Calculated properties

thermal ALD cycle Pt(CH2CHCH2)2 / purge / H2 / purge for Pt on Pt(111), doses: 10 Pa for 2 s then 100 Pa for 10 s, with 5 s purges; a mean-field microkinetic model on r²SCAN+rVV10//rev-vdW-DF2 (worse than guessing on published processes) (remark: this model missed its lab check; the precursor already loosens a ligand as it lands; the model has no sink for the precursor's carbon, so any that stays limits growth; the window has gaps); lower limit of the ALD temperature window (scanned from 50 to 400 °C): 50 °C
thermal ALD of Rh on Rh(100) from Rh(cod)Cp, then O3, doses: 10 Pa for 2 s then 100 Pa for 10 s, with 5 s purges, cod: 1,5-cyclooctadiene; a mean-field microkinetic model on rev-vdW-DF2 (worse than guessing on published processes) (remark: this model missed its lab check; the model has no sink for the precursor's carbon, so any that stays limits growth; saturation is unsure, as dense layers rebuild the surface; the precursor may go on decomposing, so the real window may end far lower; the film may be impure); lower limit of the ALD temperature window (scanned from 50 to 400 °C): 175 °C
thermal Ru ALD on the Ru(10-11) surface with Ru(EtCp)(DMPD) precursor followed by N2H4 co-reactant, doses: 10 Pa for 2 s then 100 Pa for 10 s, with 5 s purges, dmpd: 2,4-dimethylpentadienyl; a mean-field microkinetic model on r²SCAN+rVV10//rev-vdW-DF2 (worse than guessing on published processes) (remark: this model missed its lab check; the model has no sink for the precursor's carbon, so any that stays limits growth); lower limit of the ALD temperature window (scanned from 50 to 400 °C): 400 °C